Calculated properties

CaLaFe2O6 (Pmn2_1), Y substituting for La (YLa), 1 out of 4
functional: PBEsol+DMFT
largest persistent d-electron local moment in the paramagnet: 4.190 Bohr magnetons
highest instantaneous on-site magnetic moment of the d electrons: 4.291 Bohr magnetons

TiPd4Au3 (C2/m), Cu substituting for Au (CuAu) (next to 4 Au and 8 Pd), 1 out of 12
functional: DFT-HSE06
remark: doubtful: it includes the strain energy of another functional's geometry
substitution energy: 0.0 eV

PtAuAg2 (Pmm2), neutral Ag vacancy (next to 6 Ag, 2 Au and 4 Pt), 32-atom cell
functional: DFT-r2SCAN
N(E) within ~0.4 eV of EF: 0.365 states/eV per atom

Pd6NiCu (P4/mmm), Ir substituting for Ni, 1 in 4
functional: r2SCAN+rVV10
N(E) within ~0.4 eV of EF: 1.087 states/eV per atom
near-EF spin polarization: -33.26 %
total spin moment ms of the cell: 10.59 Bohr magnetons
highest spin moment of any atom: 1.143 Bohr magnetons

Ba5Rh2Au (Fmmm), neutral Rh vacancy (VRh) (site 2 of 2), 32-site supercell, all Δμ = 0 relative to the elemental phases
functional: DFT-HSE06
remark: doubtful: it includes the strain energy of another functional's geometry
defect formation enthalpy ΔHf: 0.8 eV

Fr2MoOCl5 (I4mm), neutral Mo interstitial, 36-atom cell
functional: DFT-r2SCAN
remark: doubtful
highest spin moment of any atom: 2.035 Bohr magnetons

RuPt (R-3m), (11-20) slab, 5.4 Å slab
functional: DFT (LDA)
N(E) within ~0.2 eV of EF: 1.620 states/eV per atom

Fe4Co3Ni (Pmmm), neutral antisite Co on the Ni sublattice (CoNi), 32-site supercell, all Δμ = 0 relative to the elemental phases
functional: r2SCAN+rVV10
defect formation enthalpy ΔHf: -0.5 eV

SnGeSSe (P2_1/m), nanosheet, thickness 1 layer
functional: HSE06@PBE
theoretical band-gap energy: 1.4 eV

magnesium zirconium trioxide (MgZrO3) (R-3), (10-11) slab, 8.8 Å slab
functional: DFT-HSE06
ionization potential (IP): 7.4 eV

MgZn2Se2Te (Imm2), (100) slab, 6.2 Å slab
functional: DFT-HSE06
theoretical minimum vertical band gap: 3.038 eV

In3Ga3P2As4 (C222)
functional: DFT-r2SCAN
me*: 0.05 m0

SrSnS2 (Pmn2_1)
functional: HSE12
theoretical minimum vertical band gap: 1.068 eV

MgIn2P2 (P6_3/mmc), (10-10) slab, 13.6 Å slab
functional: DFT-HSE06
remark: doubtful: it includes the strain energy of another functional's geometry
γ_surf: 1.2 J m⁻²

V3SiC (Cmcm), (110) slab, 11.5 Å slab
functional: HISS
theoretical band-gap energy: 0.0 eV

In2AlAs3 (P6_3mc), Zn substituting for In (ZnIn) (site 1 of 2), 1 out of 16
functional: DFT-HSE06
theoretical largest energy gap near the Fermi level: 0.975 eV
theoretical occupied-unoccupied gap: 0.000 eV